{"compound": "In3Ga2AlAs6", "space_group": "Pmm2", "system": "neutral As vacancy (site 2 of 4), 24-atom cell, from the pure elements", "method": "r2SCAN", "defect formation enthalpy ΔH_f [eV]": 3.03}
{"compound": "Zr4BN3", "space_group": "Pm-3m", "system": "neutral missing N atom (v_N), 32-atom cell, from the pure elements", "method": "vdW-DF3-opt2", "remark": "doubtful: it includes the strain energy of another functional's geometry", "defect formation enthalpy ΔH_f [eV]": 3.83}
{"compound": "SiGe", "space_group": "Pmm2", "system": "neutral Si vacancy (site 1 of 5), 64-atom cell, Ge-rich", "method": "PET-OMAD-S (machine-learned potential)", "remark": "doubtful: a label or description may not fit the structure that was computed", "defect formation enthalpy ΔH_f [eV]": 2.37}
{"compound": "SrMg2In9", "space_group": "P4/mmm", "system": "neutral C in an interstitial position (C_i), 24-atom cell, from the pure elements", "method": "vdW-DF3-opt1", "remark": "doubtful: it includes the strain energy of another functional's geometry", "defect formation enthalpy ΔH_f [eV]": 2.26}
{"compound": "MnAu7", "space_group": "I4/mmm", "system": "neutral Mn vacancy, 32-atom cell, Au-rich", "method": "r2SCAN", "remark": "doubtful: it includes the strain energy of another functional's geometry", "defect formation enthalpy ΔH_f [eV]": 0.16}
{"compound": "LaZnGa3", "space_group": "I4mm", "system": "neutral Ga-on-Zn antisite defect (Ga_Zn), 25-atom cell, from the pure elements", "method": "r2SCAN+SOC", "defect formation enthalpy ΔH_f [eV]": 0.07}
{"compound": "CaPtP", "space_group": "P2_13", "system": "neutral O in an interstitial position (O_i), 24-atom cell, from the pure elements", "method": "HSE06", "remark": "doubtful: it includes the strain energy of another functional's geometry", "defect formation enthalpy ΔH_f [eV]": -2.73}
{"compound": "YZnGa2", "space_group": "P4/mmm", "system": "neutral missing Zn atom (v_Zn), 32-atom cell, from the pure elements", "method": "PET-MAD-S 1.6 (machine-learned potential)", "defect formation enthalpy ΔH_f [eV]": 0.86}
{"compound": "InGa3P2As2", "space_group": "Amm2", "system": "neutral missing Ga atom (v_Ga) (site 1 of 2), 32-atom cell, from the pure elements", "method": "r2SCAN+D3(BJ)-ATM", "remark": "doubtful", "defect formation enthalpy ΔH_f [eV]": 3.98}
{"compound": "SnGe2Si7", "space_group": "Imm2", "system": "neutral missing Ge atom (v_Ge) (next to 2 Si and 2 Sn), 50-atom cell, from the pure elements", "method": "r2SCAN+SOC", "remark": "doubtful: it includes the strain energy of another functional's geometry", "defect formation enthalpy ΔH_f [eV]": 1.95}
{"compound": "Nb2Rh9Zn", "space_group": "P4/mmm", "system": "neutral missing Rh atom (v_Rh) (site 1 of 4), 48-atom cell, from the pure elements", "method": "N12", "remark": "doubtful: it includes the strain energy of another functional's geometry", "defect formation enthalpy ΔH_f [eV]": 2.33}
{"compound": "HfRe3S4Te4", "space_group": "R3m", "system": "neutral native Hf interstitial (Hf_i), 24-atom cell, from the pure elements", "method": "PBEsol", "defect formation enthalpy ΔH_f [eV]": 0.09}
{"compound": "InAu2Sb", "space_group": "Pm", "system": "neutral missing Sb atom (v_Sb), 32-atom cell, from the pure elements", "method": "r2SCAN", "defect formation enthalpy ΔH_f [eV]": 0.79}
{"compound": "Ga2MnWO8", "space_group": "Cmmm", "system": "neutral O interstitial, 24-atom cell, from the pure elements", "method": "N12", "remark": "doubtful: it includes the strain energy of another functional's geometry", "defect formation enthalpy ΔH_f [eV]": 2.20}
{"compound": "MoGa3", "space_group": "P4_2/mnm", "system": "neutral H in an interstitial position (H_i), 32-atom cell, Ga-rich", "method": "PET-OMAD-S (machine-learned potential)", "defect formation enthalpy ΔH_f [eV]": -0.12}
{"compound": "Ta2Pd9Te", "space_group": "P4/mmm", "system": "neutral Pd-on-Ta antisite defect (Pd_Ta), 24-atom cell, from the pure elements", "method": "MACE-MPA-0 (machine-learned potential)", "defect formation enthalpy ΔH_f [eV]": 0.78}
{"compound": "Ta2NbWS8", "space_group": "Pmm2", "system": "neutral missing Ta atom (v_Ta) (site 2 of 2), 24-atom cell, from the pure elements", "method": "optB88-vdW", "remark": "doubtful: it includes the strain energy of another functional's geometry", "defect formation enthalpy ΔH_f [eV]": 5.23}
{"compound": "CaH2O2", "space_group": "P2_1/c", "system": "neutral missing H atom (v_H) (site 2 of 2), 40-atom cell, from the pure elements", "method": "HSE06", "defect formation enthalpy ΔH_f [eV]": 2.77}
{"compound": "Na2In2SiS6", "space_group": "Cc", "system": "neutral In-on-Na antisite defect (In_Na) (5-fold site), 44-atom cell, from the pure elements", "method": "r2SCAN", "defect formation enthalpy ΔH_f [eV]": 2.26}
{"compound": "Nb2Co3Cu", "space_group": "R-3m", "system": "neutral Cu-on-Co antisite defect (Cu_Co), 24-atom cell, from the pure elements", "method": "r2SCAN", "remark": "doubtful: the cells may be in different spin or electronic states, so their differences needn't come from the stated change", "defect formation enthalpy ΔH_f [eV]": 0.13}
{"compound": "Zn2GeSiN4", "space_group": "Pm", "system": "neutral Ge-on-Zn antisite defect (Ge_Zn) (4-fold site), 32-atom cell, from the pure elements", "method": "PBEsol", "defect formation enthalpy ΔH_f [eV]": 2.40}
{"compound": "Y4InS2", "space_group": "P2_1/m", "system": "neutral native S interstitial (S_i), 28-atom cell, from the pure elements", "method": "BEEF-vdW", "remark": "doubtful: it includes the strain energy of another functional's geometry", "defect formation enthalpy ΔH_f [eV]": -1.91}
{"compound": "Sc3Pd2Zn3", "space_group": "P-62m", "system": "neutral Zn interstitial, 24-atom cell, from the pure elements", "method": "PET-OMat-S (machine-learned potential)", "defect formation enthalpy ΔH_f [eV]": -0.51}
{"compound": "Y3Sc4AlN8", "space_group": "P2", "system": "neutral Sc-on-Y antisite defect (Sc_Y) (site 3 of 3), 32-atom cell, from the pure elements", "method": "HSE06", "remark": "doubtful: it includes the strain energy of another functional's geometry", "defect formation enthalpy ΔH_f [eV]": -0.60}
{"compound": "Ba2CaAu", "space_group": "P4/mmm", "system": "neutral Ca interstitial, 32-atom cell, from the pure elements", "method": "r2SCAN", "defect formation enthalpy ΔH_f [eV]": 1.51}
{"compound": "Zr2PdSi2", "space_group": "P4/mbm", "system": "neutral native Si interstitial (Si_i), 40-atom cell, from the pure elements", "method": "MS0", "remark": "doubtful: it includes the strain energy of another functional's geometry", "defect formation enthalpy ΔH_f [eV]": 1.43}
{"compound": "Au2CuSn4", "space_group": "C2/m", "system": "neutral Cu-on-Sn antisite defect (Cu_Sn) (5-fold site), 28-atom cell, from the pure elements", "method": "HSE06", "remark": "doubtful: it includes the strain energy of another functional's geometry", "defect formation enthalpy ΔH_f [eV]": 0.96}
{"compound": "SrNi3Si2", "space_group": "P6_3/mmc", "system": "neutral missing Sr atom (v_Sr), 36-atom cell, from the pure elements", "method": "HSE06", "remark": "doubtful: it includes the strain energy of another functional's geometry", "defect formation enthalpy ΔH_f [eV]": 3.13}
{"compound": "CsRbIn2O2", "space_group": "Cm", "system": "neutral H in an interstitial position (H_i), 36-atom cell, from the pure elements", "method": "SevenNet-l3i5 (machine-learned potential)", "defect formation enthalpy ΔH_f [eV]": 0.41}
{"compound": "VNi14Ge", "space_group": "P4/mmm", "system": "neutral missing Ni atom (Va_Ni) (site 3 of 5), 32-atom cell, from the pure elements", "method": "PBEsol", "defect formation enthalpy ΔH_f [eV]": 1.96}
{"compound": "Cd2Hg3STe4", "space_group": "Cm", "system": "neutral Cd-on-Hg antisite defect (Cd_Hg) (site 2 of 3), 30-atom cell, from the pure elements", "method": "PET-MAD-S 1.6 (machine-learned potential)", "defect formation enthalpy ΔH_f [eV]": -0.75}
{"compound": "CaZnSi", "space_group": "P63/mmc", "system": "neutral Zn vacancy, 24-atom cell, from the pure elements", "method": "PET-OMAD-S (machine-learned potential)", "defect formation enthalpy ΔH_f [eV]": 1.68}